Ti3PdO (Cmcm)
functional: DFT (r2SCAN)
formation energy from the elements: -1.40 eV atom⁻¹

full-Heusler Sr2AuBi
functional: DFT (r2SCAN)
formation energy from the elements: -0.98 eV atom⁻¹

Ag16Cu8P8SeS31 (P1)
functional: r2SCANh
formation energy from the elements: -0.33 eV atom⁻¹

Nb4MoSn2Si (I4/mcm)
functional: DFT (r2SCAN)
formation energy from the elements: -0.32 eV atom⁻¹

PbTi2O6 (C2/m)
functional: DFT (r2SCAN)
formation energy from the elements: -2.52 eV atom⁻¹

quadruple perovskite CaCu3Mn4O12
functional: DFT (r2SCAN)
formation energy from the elements: -1.81 eV atom⁻¹

ZnTiF6 (R-3)
functional: DFT (r2SCAN)
formation energy from the elements: -3.30 eV atom⁻¹

Th2AlC2 (I4/mmm)
functional: r2SCAN+rVV10
formation energy from the elements: -0.48 eV atom⁻¹

Ga3O3N (R-3m)
functional: DFT (r2SCAN)
formation energy from the elements: -1.61 eV atom⁻¹

Ag8Mg3Ga4RhF28 (P1)
functional: DFT (r2SCAN)
formation energy from the elements: -2.38 eV atom⁻¹

B2 MgAu (Pm-3m)
functional: DFT (r2SCAN)
formation energy from the elements: -0.61 eV atom⁻¹

CuCd2GaSe4 (I-42m)
functional: hybrid DFT (HSE06)
formation energy from the elements: -0.68 eV atom⁻¹

Mn3Cr2Si3O12 garnet
functional: r2SCAN+U
formation energy from the elements: -2.63 eV atom⁻¹

TiCuGa2 (P4/mmm)
functional: DFT (r2SCAN)
formation energy from the elements: -0.40 eV atom⁻¹

Co4Ir (I4/m)
functional: DFT (r2SCAN)
formation energy from the elements: 0.02 eV atom⁻¹

Gd3ScO6 (Cmc21)
functional: DFT (r2SCAN)
formation energy from the elements: -3.71 eV atom⁻¹

Y2NiInSn5 (Amm2)
functional: DFT (r2SCAN)
formation energy from the elements: -0.46 eV atom⁻¹

Ba3GaO5 (I4/mcm)
functional: DFT (r2SCAN)
formation energy from the elements: -2.52 eV atom⁻¹

Sc3MgIr4 (Im-3m)
functional: DFT (r2SCAN)
formation energy from the elements: -0.96 eV atom⁻¹

Ta24Al16SiN8 (R3), no spin
functional: DFT (r2SCAN)
formation energy from the elements: -0.61 eV atom⁻¹

Bi4SnTe7 (P-3m1)
functional: vdW-DF3-opt2
formation energy from the elements: -0.23 eV atom⁻¹
measured: formation enthalpy -255.8 kJ/mol (298 K, EMF)

Ag2CdSnTe3Se (Cm)
functional: r2SCAN+rVV10
formation energy from the elements: -0.26 eV atom⁻¹

MgHf3N (Pm-3m)
functional: r2SCANh
formation energy from the elements: -0.69 eV atom⁻¹

Co21Al2B6 (Fm-3m)
functional: DFT (r2SCAN)
formation energy from the elements: -0.16 eV atom⁻¹

Zr2CoCuSn2 (I-42d)
functional: DFT (r2SCAN)
formation energy from the elements: -0.53 eV atom⁻¹

Sr16V7MoO32 (P-1)
functional: r2SCAN+U
formation energy from the elements: -2.98 eV atom⁻¹

CaSnTeO6 (P312)
functional: DFT (r2SCAN)
formation energy from the elements: -1.95 eV atom⁻¹

Bi2FeO6 (P4_2/mnm)
functional: DFT (r2SCAN)
formation energy from the elements: -1.13 eV atom⁻¹

TmFe3Si2 (P6/mmm)
functional: DFT (r2SCAN)
formation energy from the elements: -0.48 eV atom⁻¹

Bi3Te4 (R-3m)
functional: DFT (LDA)
formation energy from the elements: -0.16 eV atom⁻¹

Hf4CuSi4 (C2/m)
functional: DFT (r2SCAN)
formation energy from the elements: -0.79 eV atom⁻¹

BaMg2V2O8 (I4_1/acd)
functional: r2SCAN+U
formation energy from the elements: -2.90 eV atom⁻¹